Computed values

Calculations on rhombohedral Au₄Zn₃Cd [R3̄m] with DFT-PBE (remark: doubtful: it includes the strain energy of another functional's geometry) yield a mixing energy relative to AuCd and AuZn in the R3̄m structure of 20.86 meV atom⁻¹.
Calculations on trigonal LuScGa₂O₆ [P3̄m1] with PW91 yield a harmonic average of the effective mass of holes over crystal directions of 1.169 mₑ.
Calculations on a Pb substitutional on Al in Heusler NbRu₂Al (1 in every 8 substituted) with DFT (LDA) yield a mean density of states in a window of roughly ±0.4 eV centred on EF of 0.333 states/eV per atom.
Calculations on a thin (112̄0)-oriented layer of HfZr (approx. thickness 8 Å, Al instead of the outermost Hf) with DFT-PBEsol yield a mean nearest-neighbor separation of 2.990 Å, a vertical distance between the top and bottom atoms of 6.106 Å and a dNN between a substituted site and the rest of the film of 2.913 Å.
Calculations on the monoclinic HfTiGeSi₃(100) surface [C2] (film 4.3 angstroms in thickness) with PET-OMat-S (machine-learned potential) yield a surface energy of 1.3 J/m2.
Calculations on tetragonal Pb₃SnSeTe₃ [P4/mmm] with DFT-PBE yield a lattice parameter a of 4.561 Å and a c lattice constant of 12.83 Å.
With MS2, we obtain for the cristobalite silicon(IV) oxide(100) surface [P4₁2₁2] (film 4.9 angstroms in thickness) (remark: doubtful: it includes the strain energy of another functional's geometry) a surface energy of 0.8 J/m2. Experimentally, SiO2 (phase not stated) has a mean surface energy of 0.307 J/m² (silica).
With DFT-PBEsol, we obtain for monoclinic Ga₄Al₂PN₅ [C2] (remark: doubtful) a direction-averaged optical dielectric constant of 6.739 and a directionally averaged long-wavelength refractive index of 2.596.